| Formula | Case | Theory | Remark | Result |
|---|---|---|---|---|
| non-crystalline Si₃N₄ with 4.3 surface NH₂ and 4.3 surface NH per square nanometer | reaction NH2* + AcOH → OAc* + NH3 (AcOH = acetic acid), 1.16 nm² surface unit cell, gas-phase pressure of 10 Pa | transition-state theory on optB88-vdW//r2SCAN+rVV10 | r2SCAN+rVV10 missed its lab check on sticking probabilities; an unconfirmed saddle; its edge-sharing tetrahedra may be unusually reactive; one patch of a glass that a learned potential made; the slab has a lower form; with estimated vibrations | Arrhenius activation energy of the surface reaction starting from the adsorbed state at 250 °C 0.82 eV; log10 k_fwd (k_fwd in s⁻¹, adsorbed reactant) at 250 °C 5.4; log10 kr (reverse reaction, kr in s⁻¹) at 250 °C 4.5; log10 of the reactive uptake coefficient at 250 °C -3.4 |
| amorphous SiO₂ film surface with an areal OH density of 4.1/nm² | reaction O-H* + Ru(EtCp)2 → O-Ru(EtCp)* + EtCpH (Ru(EtCp)2 = bis(ethylcyclopentadienyl)ruthenium) at a full inhibitor layer of bis(dimethylamino)dimethylsilane (bound by SiMe2(NMe2)2 + H* → SiC4H12N* + C2H7N; 2.1 per nm²), less one molecule per cell,, 1.45 nm² surface unit cell, gas-phase pressure of 10 Pa | transition-state theory on HSE06-D3(BJ)//r2SCAN+rVV10 | not checked against measurements; one patch of a glass that a learned potential made; the reference layer relaxed to a lower form; the slab has a lower form; with estimated vibrations | Arrhenius activation energy of the surface reaction starting from the adsorbed state at 250 °C 2.46 eV; log10 k_fwd (k_fwd in s⁻¹, adsorbed reactant) at 250 °C -12.6; log10 kr (reverse reaction, kr in s⁻¹) at 250 °C 7.0; Arrhenius-form activation energy for release of the gaseous product from the surface at 250 °C 1.20 eV; lg(k_des/s⁻¹) for gaseous product desorption, T = 250 °C 6.2; log10 of the reactive uptake coefficient at 250 °C -22.8 |
| clean (110) facet of W | reaction [C4H3N]H* + MoCl5 → [C4H3N]MoCl4* + HCl at a full inhibitor layer of pyrrole (bound by pyrrole → C4H4N* + ½ H2; 4.7 per nm²), 1.48 nm² surface unit cell, gas-phase pressure of 10 Pa | transition-state theory on rev-vdW-DF2//r2SCAN+rVV10 | not checked against measurements; each molecule is taken to wait as the bound ion; from a constrained structure, not a true saddle; the adsorbed precursor is ionized, so this holds only at about one per cell; with estimated vibrations | Arrhenius activation energy of the surface reaction starting from the adsorbed state at 400 °C 1.34 eV; log10 k_fwd (k_fwd in s⁻¹, adsorbed reactant) at 400 °C 1.4 |
| bare Ru(0001) | reaction Ta(NMe2)5 → C10H29N5Ta* + H* (by C-H scission; Ta(NMe2)5 = pentakis(dimethylamido)tantalum), 1.01 nm² cell, gas at 10 Pa | transition-state theory on r2SCAN+rVV10 | this method missed its lab check on sticking probabilities; with estimated vibrations | Arrhenius activation energy of the surface reaction starting from the adsorbed state at 250 °C 0.14 eV; log10 of the pre-exponential factor for the reaction from the adsorbed state in s⁻¹ at 250 °C 13.1; log10 k_fwd (k_fwd in s⁻¹, adsorbed reactant) at 250 °C 11.7; log10 kr (reverse reaction, kr in s⁻¹) at 250 °C 2.4; log10 of the reactive uptake coefficient at 250 °C 0.0 |
| amorphous Al₂O₃ film surface with an areal OH density of 7.2/nm² | reaction PH2(tBu) → C4H10P* + H* (by P-H scission, with the H going to the surface's O; PH2(tBu) = (tert-butyl)phosphine), 1.11 nm² surface unit cell, gas-phase pressure of 10 Pa | transition-state theory on r2SCAN+rVV10 | this method missed its lab check on sticking probabilities; a lower path may exist; one patch of a glass that a learned potential made; the slab has a lower form | Arrhenius activation energy of the surface reaction starting from the adsorbed state at 250 °C 1.67 eV; log10 of the pre-exponential factor for the reaction from the adsorbed state in s⁻¹ at 250 °C 13.1; log10 k_fwd (k_fwd in s⁻¹, adsorbed reactant) at 250 °C -2.9; log10 kr (reverse reaction, kr in s⁻¹) at 250 °C 9.0; log10 of the one-way (forward) rate per site in s⁻¹ at 250 °C, with no reverse reaction -7.9 |
| hydroxylated ZrO₂(1̄11) in the monoclinic phase, with 4.5 bridging OH/nm² | reaction O-H* + RuCpEt(CO)2 → O-RuEt(CO)2* + CpH (RuCpEt(CO)2 = dicarbonyl(cyclopentadienyl)(ethyl)ruthenium), 1.33 nm² surface unit cell, gas-phase pressure of 10 Pa | transition-state theory on rev-vdW-DF2//r2SCAN+rVV10 | this method missed its lab check on sticking probabilities | Arrhenius activation energy of the surface reaction starting from the adsorbed state at 250 °C 1.11 eV; log10 k_fwd (k_fwd in s⁻¹, adsorbed reactant) at 250 °C 2.8; log10 kr (reverse reaction, kr in s⁻¹) at 250 °C 12.4; log10 of the reactive uptake coefficient at 250 °C -11.7 |
| clean (111) facet of Cu | reaction [CH3S]* + Ru(tmm)(CO)3 → [CH3S]Ru(tmm)(CO)2* + CO (Ru(tmm)(CO)3 = tricarbonyl(trimethylenemethane)ruthenium) at a full inhibitor layer of methanethiol (bound by MeSH → CH3S* + ½ H2; 6.1 per nm²), 1.48 nm² surface unit cell, gas-phase pressure of 10 Pa | transition-state theory on r2SCAN+rVV10 | not checked against measurements; an unconfirmed saddle; with estimated vibrations | Arrhenius activation energy of the surface reaction starting from the adsorbed state at 250 °C 1.90 eV; log10 of the pre-exponential factor for the reaction from the adsorbed state in s⁻¹ at 250 °C 13.0; log10 k_fwd (k_fwd in s⁻¹, adsorbed reactant) at 250 °C -5.3; log10 kr (reverse reaction, kr in s⁻¹) at 250 °C 7.2; log10 of the reactive uptake coefficient at 250 °C -19.2 |
| amorphous HfO2 with 6.7 OH per nm² | reaction [C6H13S]* + HfCp(NMe2)3 → NMe2* + [C6H13S]Hf(C5H5)(NMe2)2 (HfCp(NMe2)3 = (cyclopentadienyl)tris(dimethylamido)hafnium) at a full inhibitor layer of hexanethiol (bound by HexSH + OH* → C6H13S* + H2O; 4.2 per nm²), less one molecule per cell,, 1.19 nm² cell, gas at 10 Pa | transition-state theory on optB88-vdW//r2SCAN+rVV10 | not checked against measurements; from a constrained structure, not a true saddle; one patch of a glass that a learned potential made; with estimated vibrations | Arrhenius activation energy of the surface reaction starting from the adsorbed state at 250 °C 1.72 eV; log10 k_fwd (k_fwd in s⁻¹, adsorbed reactant) at 250 °C -8.5; log10 kr (reverse reaction, kr in s⁻¹) at 250 °C -3.9; log10 of the reactive uptake coefficient at 250 °C -16.6 |